{"formula": "ScReC2", "sg": "P63/mmc", "xc": "PET-OMat-S (machine-learned potential)", "bulk modulus K [GPa]": 263}